crystal & symmetry & system & functional & remark & result \\
\hline
monoclinic Ga$_{2}$O$_{3}$ & - & point defect $\mathrm{Rh_{Ga}}$, charge +1, spin 1/2, on the Ga site with 6 O at a mean 2.00 Å, about Cs symmetry, nucleus: O with 2 Ga at 1.88 Å and 1 Rh at 1.93 Å, 1.93 Å from the atom with the most spin & PBEsol on HSE06 geometries & - & isotropic ¹⁷O hyperfine constant A$_{iso}$ -11.5 MHz; electron–nuclear dipolar coupling constant T for ¹⁷O (A∥ = A$_{iso}$ + 2T) -27.6 MHz; electric quadrupole interaction constant eQV_zz/h of O-17 4.29 MHz; N↑ − N↓ in the atom's Voronoi cell 0.173 electrons \\
tetragonal SrTiO$_{3}$ & I4/mcm, no. 140 & point defect $\mathrm{Pt_{Ti}}$, charge +1, spin 1/2, about C1 symmetry, nucleus: O with 1 Pt at 1.93 Å, 1 Ti at 2.07 Å and 2 Sr at 2.65 to 2.68 Å, 1.93 Å from the atom with the most spin & HSE06 hybrid DFT & some of the distortion may be the host's own & isotropic ¹⁷O hyperfine constant A$_{iso}$ -11.5 MHz; electron–nuclear dipolar coupling constant T for ¹⁷O (A∥ = A$_{iso}$ + 2T) -23.9 MHz; electric quadrupole interaction constant eQV_zz/h of O-17 -6.92 MHz; quadrupolar asymmetry parameter η$_{Q}$ 0.67; N↑ − N↓ in the atom's Voronoi cell 0.145 electrons; site-projected net spin of s character (PAW sphere) 0.002 electrons \\